pristine Ru(0001), H2 adsorbed on a full inhibitor layer of butylphosphonic acid (bound by BuPO3H2 → PC4H10O3* + ½ H2; 5.7 per nm²), cell footprint 1.57 nm² by r2SCAN+rVV10 (remark: includes a rearrangement of the surface) => shortest H–Ru distance between the molecule and the surface (H in the molecule, Ru in the surface) 1.73 Å, relative lengthening of the adsorbate's most stretched H-H bond on adsorption 17 %, sum of the Bader net atomic charges over the adsorbed molecule 0.01 e
the gas-phase reaction CH3C(CH2)OH → CH3CCH + H2O by r2SCAN-D4//PBE0-D3(BJ) (remark: not checked against measurements) => ΔHr(T = 298 K) 137.2 kJ mol⁻¹
t-hafnium(IV) oxide, substitutional boron on the oxygen site by DD-RSH-CAM => upper limit of the stable charge-state range 5 e, lower end of the stable charge-state range -3 e
α-Al2O3(0001) (hydroxylated, bridging OH: 15.3 nm⁻²), band of the O-H stretch of OH bonded to two Al (the higher in wavenumber of 2 such; 3 modes per cell) at the reacting site after the step O-H* + O-HfCl3* → (O)2HfCl2* + HCl (earlier: HfCl4 binds at O-H and loses Cl as HCl), cell covering 1.4 square nanometres by DFT-PBEsol (remark: not checked against measurements; the product may have lower forms) => per-cell infrared absorption intensity for light polarized normal to the surface 40 km/mol